Computed values

NbTa2W5 (Pm, monoclinic) by r2SCAN → mass density 17.25 g/cc, average nearest-neighbor distance 2.760 Å, a-axis length 5.546 Å, unit cell dimension b 4.530 Å, c lattice constant 5.581 Å, β (conventional cell) 109.4 degrees
PdNi3Sn3 (Cm, monoclinic) by r2SCAN → mass density 9.036 g/cc, average nearest-neighbor distance 2.548 Å, a-axis length 11.94 Å, unit cell dimension b 3.942 Å, c lattice constant 5.330 Å, β (conventional cell) 110.7 degrees
In3Al2GaN5Sb (Cm, monoclinic) by r2SCAN → mass density 5.681 g/cc, average nearest-neighbor distance 2.028 Å, a-axis length 12.27 Å, unit cell dimension b 3.307 Å, c lattice constant 10.29 Å, β (conventional cell) 112.5 degrees
IrCu2Ni (I4/mmm, tetragonal) by r2SCAN → mass density 12.97 g/cc, average nearest-neighbor distance 2.565 Å, a-axis length 3.628 Å, c lattice constant 7.354 Å, average nearest-neighbor distance at the 12-coordinate Cu site 2.577 Å
Ru3Ni (P4/mmm, tetragonal) by PBEsol → mass density 11.84 g/cc, average nearest-neighbor distance 2.588 Å, a-axis length 2.631 Å, c lattice constant 7.330 Å, average nearest-neighbor distance at the 12-coordinate Ru site 2.627 Å
CrRh (R-3m, rhombohedral) by r2SCAN (remark: not the ground state; doubtful) → mass density 10.17 g/cc, average nearest-neighbor distance 2.613 Å, a-axis length 2.618 Å, c lattice constant 12.79 Å, closest interatomic contact involving rhodium 2.613 Å
CrNi2AuN (P4/mmm) by PBEsol (remark: not the ground state) → mass density 11.25 g/cc, average nearest-neighbor distance 2.066 Å, a-axis length 3.857 Å, c lattice constant 3.773 Å, average nearest-neighbor distance at the 2-coordinate Ni site 1.928 Å
Ni3AgCu2In2 (R3m, rhombohedral) by r2SCAN → mass density 9.586 g/cc, average nearest-neighbor distance 2.550 Å, a-axis length 4.272 Å, c lattice constant 21.07 Å, average nearest-neighbor distance at the 14-coordinate In site 2.796 Å
Na2K2ZnBi2 (R-3m, rhombohedral) by PBEsol → mass density 3.689 g/cc, average nearest-neighbor distance 3.049 Å, a-axis length 5.666 Å, c lattice constant 29.51 Å, average nearest-neighbor distance at the 6-coordinate Na site 3.522 Å
Pt6Se (R-3m, rhombohedral) by r2SCAN → mass density 18.76 g/cc, average nearest-neighbor distance 2.659 Å, a-axis length 4.465 Å, c lattice constant 19.22 Å, average nearest-neighbor distance at the 14-coordinate Pt site 2.921 Å
Na2TlInBr4 (P-1) by PBEsol → mass density 4.591 g/cc, average nearest-neighbor distance 3.074 Å, a-axis length 8.809 Å, unit cell dimension b 8.877 Å, c lattice constant 8.883 Å
Sc4TiTe3 (Pm-3m, cubic) by PBEsol → mass density 5.245 g/cc, average nearest-neighbor distance 2.891 Å, a-axis length 5.782 Å, average nearest-neighbor distance at the 6-coordinate Ti site 2.891 Å
Sc3RhCu2Ge3 (Amm2, orthorhombic) by r2SCAN → mass density 6.598 g/cc, average nearest-neighbor distance 2.605 Å, a-axis length 3.932 Å, unit cell dimension b 11.41 Å, c lattice constant 6.536 Å, average nearest-neighbor distance at the 12-coordinate Cu site 2.838 Å
Pb4H6Cl10Si4 (P-1, triclinic), at 3 GPa by r2SCAN+D3(BJ) → mass density 4.377 g/cc, average nearest-neighbor distance 1.932 Å, d_min(Cl–first shell) 2.035 Å, distance from Cl to its farthest first-shell neighbor 2.104 Å, volume strain ε_V -19.79 %
Sc6SiTe4S (C2/m, monoclinic) by r2SCAN → mass density 4.933 g/cc, average nearest-neighbor distance 2.720 Å, a-axis length 6.998 Å, unit cell dimension b 12.34 Å, c lattice constant 6.993 Å, β (conventional cell) 110.5 degrees
Ag2CuSiSTe3 (Cm, monoclinic) by r2SCAN → mass density 5.729 g/cc, average nearest-neighbor distance 2.409 Å, a-axis length 7.792 Å, unit cell dimension b 8.393 Å, c lattice constant 7.464 Å, β (conventional cell) 120.9 degrees